Zn6B2C3O3 (space group Pmm2, No. 25), at 3 gigapascals / PBE / DOS near EF (about ±0.4 eV) 0.183 states/eV per atom
SnSi3O8 (space group Pmm2, No. 25), uniaxial strain ∥ [001]: +1% / PBE / volume per atom 9.2 A^3/atom